- indium orthovanadate-V(010), 11.5 Å film: DFT (PBE) EA 5.26 eV
- SnZrS<sub>2</sub>Se<sub>2</sub>, two-dimensional crystal: DFT (r2SCAN) EA 6.20 eV
- rutile tin(IV) oxide(001) (P4<sub>2</sub>/mnm, no. 136), 9.6 Å film: DFT (r2SCAN) EA 5.78 eV [experiment: SnO2 (P42/mnm): electron affinity = 4.9 eV]
- WSSe (P-3m1), sheet, 2 layers: DFT (PBE) EA 4.10 eV
- ordered Cd<sub>0.5</sub>Hg<sub>0.5</sub>S<sub>0.5</sub>Te<sub>0.5</sub>(11-20) (P3m1, no. 156), 8.9 Å film: r2SCAN+D4 EA 4.45 eV
- GeSiN2O (P21), (001) surface, 19.2 Å film: hybrid DFT (HSE06) EA 3.15 eV
- cesium cadmium arsenide (CsCd<sub>4</sub>As<sub>3</sub>) (R-3m, no. 166), (11-20) surface plane, 11.2 Å film: DFT (r2SCAN) EA 3.79 eV
- ordered Hg<sub>0.5</sub>Zn<sub>0.5</sub>Se<sub>0.5</sub>Te<sub>0.5</sub>(11-20) (R3m, no. 160), 8.6 Å film: revPBE EA 3.94 eV
- HfSnO4 (P21/c), (001) surface, 10.8 Å film: DFT (PBE) EA 4.46 eV
- ordered Mg<sub>0.5</sub>Zn<sub>0.5</sub>O(11-20) (P3m1, no. 156), 8.2 Å film: DFT (LDA) EA 4.07 eV
- SnSSe (C2/m, no. 12), two-dimensional crystal, 2 layers: PBEsol+D3(BJ) EA 5.39 eV
- gallium monoselenide (GaSe), two-dimensional crystal: PBE+D3(BJ) EA 3.65 eV